First-principles data

Carbon-site bromine (Br$_{C}$) (site 1 of 7) in 21R-SiC in R3m (14.3% Br substitution) was studied in r2SCAN, where its ⟨d⟩ from the doped site to its 4 NNs equals 2.872 Å and its volumetric strain based on volume per atom equals 19.08 %. Within r2SCAN, copper-site phosphorus (P$_{Cu}$) in CuBa$_{2}$O$_{3}$ in Immm (11.1% P substitution) is found to have a ⟨d⟩ from the doped site to its 4 NNs of 1.536 Å and a volumetric strain based on volume per atom of 2.745 %.